DFT results

When Co substituting for Si at the Σ11 (113)[1-10] symmetric tilt grain boundary in fluorite CoSi2 (2.13 solute atoms per nm²) is calculated with r2SCAN meta-GGA, the shortest cobalt-silicon distance is 2.13 Å, the shortest cobalt-cobalt distance is 2.32 Å and the change in grain boundary normal expansion with respect to the clean boundary is -0.03 Å.